| compound | symmetry | case | functional | remark | result |
|---|---|---|---|---|---|
| Ti₃RuAl₃Sn₂ | P6̄2m | - | MACE-MPA-0 (machine-learned potential) | - | formation energy per atom -0.3 eV per atom |
| Ti₃NbMoSi₃ | P4mm | - | rMS-RPBEl | - | D(E) averaged from about 0.2 eV below to about 0.2 eV above E_F 0.754 states/eV per atom |
| Ni₄CuAgAl₆ | C2/m | - | MACE-MPA-0 (machine-learned potential) | - | formation energy per atom -0.4 eV per atom |
| Na₂CuPS₄ | I4̄2m | - | r2SCAN meta-GGA | - | formation energy per atom -0.7 eV per atom |
| Pd₃Si₂ | R3̄m | (0001) biaxial strain, ε_∥ = +2.4%, ε_⊥ = 0 | r2SCAN meta-GGA | - | D(E) averaged from about 0.2 eV below to about 0.2 eV above E_F 0.462 states/eV per atom; E_strain 14.54 meV atom⁻¹; avg. in-plane stress (+ = tension) 6.252 GPa |
| TaV₃Pt₄ | I4/mmm | - | PET-OMAD-S (machine-learned potential) | - | shear sound speed (polycrystalline) 3.056 km s⁻¹; elastic Debye temperature θ_D 416.0 K |
| AuAgCl6 | R-3 | - | r2SCAN meta-GGA | doubtful | directionally averaged hole effective mass (harmonic mean) 1.794 m_0 |
| Mg₆Pd₂Ga | P3̄m1 | - | r2SCAN+SOC | - | average volume per atom 18 Å3/atom |
| Rh₃In₂S₂ | R3̄m | - | r2SCAN+D3(BJ) | - | D(E) averaged from about 0.2 eV below to about 0.2 eV above E_F 0.423 states/eV per atom |
| In2Ti2O7 | C2/m | -2% biaxial strain in the (001) plane | HSE06 hybrid DFT | - | a-axis lattice constant 6.337 Å; unit-cell parameter b 8.891 Å; cell parameter along the c axis 5.301 Å; calculated density 4.935 g/cm³; mean nearest-neighbor separation 1.870 Å; smallest first-neighbour distance of oxygen 1.777 Å |
| MgNi₃S₄ | P4̄3m | sheared by +4.5% between the [001] and [110] axes | DFT (PBEsol) | without LO-TO splitting | top zone-centre optical mode 464 cm^-1 |
| Co₂NbSi₂ | I4/mmm | - | r2SCAN meta-GGA | - | ρ_0λ along c 8.023 10⁻¹⁶ Ω m² |
| Sr₂As₂O₂TeSe₂ | C2/m | - | PBEsol+D3(BJ) | doubtful: it includes the strain energy of another functional's geometry | Sr₂As₂O₂Te₃–Sr₂As₂O₂Se₃ mixing energy (C2/m endmembers as reference) 24.11 meV atom⁻¹ |
| PdAl₂ | P6̄2m | - | HSE06 hybrid DFT | - | formation energy per atom -0.7 eV per atom |
| BaAg2SiSe4 | I222 | - | r2SCAN meta-GGA | - | directionally averaged hole effective mass (harmonic mean) 0.370 m_0 |
| ScAuAg | I4mm | - | HSE06 hybrid DFT | - | lowest optical phonon frequency at Γ (imaginary shown as negative) 110.5 cm^-1 |
| MoPt2-type WPt₂ | - | under uniaxial strain of -1.5% in the [100] direction | PET-OMAD-S (machine-learned potential) | - | average volume per atom 15 Å3/atom |
| CaAgF₄ | I4/mcm | - | r2SCAN+SOC | - | formation energy per atom -2.8 eV per atom |
| La₄Ag₃Zn | P4/mmm | at 4 GPa | HSE06 hybrid DFT | - | lowest optical phonon frequency at Γ (imaginary shown as negative) 42.53 cm^-1 |
| LaPd₂Sn₂ | C2/m | - | DFT (PBEsol) | - | lowest optical phonon frequency at Γ (imaginary shown as negative) 61.05 cm^-1 |
| Na2AgSb | Cmcm | - | r2SCAN meta-GGA | without LO-TO splitting | top zone-centre optical mode 206 cm^-1 |
| NaYIn₂Br₆ | R3 | sheared by +3.6% between the [0001] and [112̄0] axes | DFT (PBEsol) | - | E_strain 0.848 meV atom⁻¹; shearing stress 0.223 GPa |
| Ga₇AlAs₇Bi | R3m | - | DFT (PBEsol) | doubtful; metallic, and in good metals electrons carry most of the heat; the lattice part leaves out scattering by electrons, so may be too high | κ_ph ∥ c at 300 K 1.875 W/(m K) |
| Cs₂NaCdF₆ | Fm3̄m | - | DFT-LDA | doubtful: it includes the strain energy of another functional's geometry | formation energy per atom -2.5 eV per atom |